{"formula": "the reaction Ti(CH3CH(CH3)O)4(g) + 6 Al(CH3)2Cl(g) → Al3Ti(s) + 3 Al(CH3)Cl2(g) + 4 CH3CHCH2(g) + 4 CO(g) + 8 H2(g) + 5 CH3(g)", "xc": "ωB97M-V with measured sublimation enthalpies and rev-vdW-DF2's formation energy of the solid", "remark": "this method missed its lab check", "reaction enthalpy at 298 K [eV]": 20.43}
{"formula": "reaction 1/2 [RhCl(CO)2]2(g) + 1/3 NH3(g) → Rh(s) + 2 CO(g) + 1/6 N2(g) + HCl(g)", "xc": "CCSD(T) with measured sublimation enthalpies", "reaction enthalpy at 298 K [eV]": 1.03}
{"formula": "the reaction Ni(iPr-amd)2(g) + 2 SiH4(g) → NiSi2(s) + 2 CH3CH(CH3)NCCH2(g) + 2 CH3CN(g) + C2H2(g) + 8 H2(g)", "case": "iPr-amd: N,N'-diisopropylacetamidinate", "xc": "ωB97M(2) with measured sublimation enthalpies and rev-vdW-DF2's formation energy of the solid", "remark": "the same calculation in ωB97M-V missed its lab check", "reaction enthalpy at 298 K [eV]": 6.34}
{"formula": "reaction Ru(C6H6)(chd)(g) + 12 O2(g) → Ru(s) + 12 CO2(g) + 7 H2(g)", "case": "chd: 1,3-cyclohexadiene", "xc": "ωB97M(2) with measured sublimation enthalpies", "remark": "the same calculation in ωB97M-V missed its lab check", "reaction enthalpy at 298 K [eV]": -50.28}
{"formula": "reaction Mo((CH3)3CN)2(N(CH3)2)2(g) + 6 H2O2(g) → Mo(s) + 12 CO(g) + 21 H2(g) + 2 N2(g)", "xc": "ωB97M(2) with measured sublimation enthalpies", "remark": "the same calculation in ωB97M-V missed its lab check", "reaction enthalpy at 298 K [eV]": -3.84}
{"formula": "reaction IrCl(CO)3(g) + Al(CH3)2Cl(g) + 1/2 H2(g) → Ir(s) + Al(CH3)Cl2(g) + 3 CO(g) + CH4(g)", "xc": "ωB97M(2) with measured sublimation enthalpies", "remark": "the same calculation in ωB97M-V missed its lab check", "reaction enthalpy at 298 K [eV]": 0.18}
{"formula": "reaction Ru(Me-amd)2(CO)2(g) + 2 [Al(CH3)2Cl]2(g) → RuAl2(s) + 2 Al(CH3)Cl2(g) + 2 CH3CHNCH3(g) + CH2NH(g) + HCN(g) + 2 CO(g) + 6 CH3(g)", "case": "Me-amd: N,N'-dimethylacetamidinate", "xc": "ωB97M-V with measured sublimation enthalpies and rev-vdW-DF2's formation energy of the solid", "remark": "this method missed its lab check", "reaction enthalpy at 298 K [eV]": 14.72}
{"formula": "the reaction TaCp(CO)4(g) + 3/2 [AlCl3]2(g) + 5 H2(g) → Al3Ta(s) + CpH(g) + 4 CO(g) + 9 HCl(g)", "xc": "CCSD(T) with measured sublimation enthalpies and rev-vdW-DF2's formation energy of the solid", "reaction enthalpy at 298 K [eV]": 12.51}
{"formula": "reaction Ni(CH2CHCH2)Cp(g) + SiH3N(CH3)2(g) → NiSi(s) + 8/5 CpH(g) + CH3NCH2(g) + 11/5 H2(g)", "xc": "ωB97M(2) with measured sublimation enthalpies and rev-vdW-DF2's formation energy of the solid", "remark": "the same calculation in ωB97M-V missed its lab check", "reaction enthalpy at 298 K [eV]": 1.31}
{"formula": "Ti(C₆H₆)₂(g) + 2 SiH₂Cl₂(g) → TiSi₂(s) + 2 C₆H₆(g) + 4 HCl(g)", "xc": "ωB97M-V with measured sublimation enthalpies and rev-vdW-DF2's formation energy of the solid", "remark": "this method missed its lab check", "reaction enthalpy at 298 K [eV]": 0.39}
{"formula": "reaction MoH2Cp2(g) + 4 SiH3Cl(g) → MoSi2(s) + CpH(g) + 2 SiCl2(g) + 5/2 C2H2(g) + 13/2 H2(g)", "xc": "ωB97M(2) with measured sublimation enthalpies and rev-vdW-DF2's formation energy of the solid", "remark": "the same calculation in ωB97M-V missed its lab check", "reaction enthalpy at 298 K [eV]": 6.07}
{"formula": "reaction Ti(CH3CH(CH3)O)4(g) + 5 AlH3(N(CH3)3)(g) → TiAl(s) + 4 AlH2(CH3CH(CH3)O)(g) + 5 N(CH3)3(g) + 7/2 H2(g)", "xc": "ωB97M-V with measured sublimation enthalpies and rev-vdW-DF2's formation energy of the solid", "remark": "this method missed its lab check", "reaction enthalpy at 298 K [eV]": 3.27}
{"formula": "NbBr₅(g) + 9/2 SiH₃CH₃(g) → NbSi₂(s) + 5/2 SiBr₂(g) + 27/4 H₂(g) + 9/2 CH₃(g)", "xc": "ωB97M(2) with measured sublimation enthalpies and rev-vdW-DF2's formation energy of the solid", "remark": "the same calculation in ωB97M-V missed its lab check", "reaction enthalpy at 298 K [eV]": 10.36}
{"formula": "reaction 2 Ni(tmeda)Cl2(g) + 4/3 SiH2I2(g) → Ni2Si(s) + 2 tmeda(g) + 1/3 SiCl4(g) + 4/3 I2(g) + 8/3 HCl(g)", "case": "tmeda: tetramethylethylenediamine", "xc": "ωB97M(2) with measured sublimation enthalpies and rev-vdW-DF2's formation energy of the solid", "remark": "the same calculation in ωB97M-V missed its lab check", "reaction enthalpy at 298 K [eV]": 2.03}
{"formula": "the reaction Co(Me-amd)2(g) + 2 SiH4(g) → CoSi2(s) + 2 CH3NC(CH3)NCH2(g) + 5 H2(g)", "case": "Me-amd: N,N'-dimethylacetamidinate", "xc": "ωB97M(2) with measured sublimation enthalpies and rev-vdW-DF2's formation energy of the solid", "remark": "the same calculation in ωB97M-V missed its lab check", "reaction enthalpy at 298 K [eV]": -0.06}
{"formula": "reaction Rh(acac)(CO)2(g) + AlI3(g) + 1/2 H2(g) → RhAl(s) + CH3CCC(CH3)O(g) + 2 CO(g) + 3/2 I2(g) + H2O(g)", "case": "acac: acetylacetonate", "xc": "ωB97M-V with measured sublimation enthalpies and rev-vdW-DF2's formation energy of the solid", "remark": "this method missed its lab check", "reaction enthalpy at 298 K [eV]": 2.84}